Simulation summary

Q: What does RPBE on r2SCAN geometries give for one impact of a neutral 25 eV Ne atom on rearranged form of bare β-Si3N4(0001) (incident along the normal, aimed at a point 0.1 Å from the highest Si atom, on a line that passes 0.10 Å from Si 0.6 Å below the top and 1.66 Å from N at the top, slab at 0 K, at the moment of the greatest force on the projectile) (remark: not checked against measurements; one trajectory, not a mean)?
A: The potential energy referenced to the undisturbed surface and a distant projectile is 17.75 eV.

Task: estimate the RPBE on r2SCAN geometries result for one impact of a neutral 5 eV F atom on initially bare Si(100), with buckled dimers (p(2×2)), after adding 13.5 F per nm² (incident along the normal, aimed at a point 0.1 Å from the highest Si atom, on a line that passes 1.30 Å from F 0.8 Å above the top and 1.50 Å from F 0.6 Å above the top, slab at 0 K, at the moment of the greatest force on the projectile) (remark: not checked against measurements; one trajectory, not a mean).
Answer: potential energy referenced to the undisturbed surface and a distant projectile 1.08 eV